- TaMoO5 in No. 12: r2SCAN+U (remark: the magnetic order is undecided) highest magnetic moment on any atom 0.46 μ_B, saturation magnetization 0.00 T, energy of the lowest non-ferromagnetic order relative to the ferromagnetic state 0.0 meV per magnetic atom
- Fe2Pd5Pt2 in No. 12, (13-1) surface: r2SCAN work function 5.05 eV
- K2MoO4 in No. 12: r2SCAN stabilization energy due to electron self-trapping 0.99 eV, separation between the self-trapped electron level and the bottom of the conduction band 2.27 eV, E_CBM − E_level for an electron self-trapped on molybdenum 2.27 eV
- Ta4AsS in No. 99: r2SCAN atomic volume 17.5 Å3/atom